Computed values

Ti4Ni3 (space group P6/mmm)
functional: r²SCAN
energy above the convex hull of competing phases: 30 meV/atom
density of states at the Fermi energy: 0.90 per eV per atom

Na3MnCrS5 (space group C2/m, #12)
functional: PBE
energy above the convex hull of competing phases: 12 meV/atom

BiCoO3 (space group Pbcm, #57)
functional: r2SCAN+U
energy above the convex hull of competing phases: 56 meV/atom

Mn(HCO3)2 (space group C2/c, #15)
functional: r2SCAN+U+rVV10
energy above the convex hull of competing phases: 28 meV/atom

RbMoRe2As3 (space group P21/m, #11)
functional: r2SCAN+rVV10
energy above the convex hull of competing phases: 20 meV/atom

CaZnNH (space group P3m1, #156)
functional: r²SCAN
energy above the convex hull of competing phases: 129 meV/atom

MgOs2P2 (space group I4/mmm, #139)
functional: r²SCAN
energy above the convex hull of competing phases: 65 meV/atom
density of states at the Fermi energy: 0.31 per eV per atom

RbRuBr6 (space group R-3m, #166)
functional: r2SCAN+rVV10
energy above the convex hull of competing phases: 43 meV/atom

BaLaCoPdO6 (space group R-3)
functional: r2SCAN+U
energy above the convex hull of competing phases: 35 meV/atom

Ba4Bi2S (space group P21/c, #14)
functional: PBE
energy above the convex hull of competing phases: 45 meV/atom

Nb5C4S (space group R3m, #160)
functional: PBE
energy above the convex hull of competing phases: 57 meV/atom
E_coh per atom: 7.57 eV/atom
density of states at the Fermi energy: 0.30 per eV per atom

RbCr2AsTe2 (space group P-6m2, #187)
functional: r2SCAN+rVV10
energy above the convex hull of competing phases: 52 meV/atom

Mn3Ni8Cu2Ga3 (space group P4/mmm, #123)
functional: r²SCAN
energy above the convex hull of competing phases: 25 meV/atom
density of states at the Fermi energy: 0.41 per eV per atom

Mn3O5 (space group P2/c, #13)
functional: r2SCAN+U
energy above the convex hull of competing phases: 40 meV/atom

monoclinic GaAlO3 (space group C2/m)
functional: r²SCAN
energy above the convex hull of competing phases: 2 meV/atom

GeSiF8 (space group P-43m, #215)
functional: r2SCAN+D4
energy above the convex hull of competing phases: 7 meV/atom

CrV3AsSe3 (space group P3m1, #156)
functional: r²SCAN
energy above the convex hull of competing phases: 38 meV/atom

C7H8S2 (space group P1, #1)
functional: r2SCAN+D4
energy above the convex hull of competing phases: 141 meV/atom

CsAgTe (space group Pnma)
functional: r²SCAN
energy above the convex hull of competing phases: 27 meV/atom

TlRu2O4(PO4) (space group C2)
functional: r²SCAN
energy above the convex hull of competing phases: 61 meV/atom

ScMg5Pt6Sn3 (space group P3m1, #156)
functional: PBE
energy above the convex hull of competing phases: 19 meV/atom

TlMnTe2 (space group R-3m, #166)
functional: r²SCAN
energy above the convex hull of competing phases: -3 meV/atom
density of states at the Fermi energy: 0.40 per eV per atom

K2Te3 (space group Pnma, #62)
functional: r2SCAN+rVV10
energy above the convex hull of competing phases: -29 meV/atom

Cs2Li2Al3Cl13 (space group P1, #1)
functional: r2SCAN+rVV10
energy above the convex hull of competing phases: 39 meV/atom